Formula  Symmetry  Theory  Result
MgCd3SeTe3  P3m1  HSE06  minimum optical phonon frequency ω_min at the Γ point (imaginary modes negative) 26.09 cm⁻¹
SrLaAg₂Sb₂  P3̄m1  OFR2  E_form -0.82 eV/atom